DFT results

Task: estimate the DFT (r2SCAN) result for W$_{3}$RuN$_{4}$ (space group #164).
Answer: average volume per atom 10 Å³/atom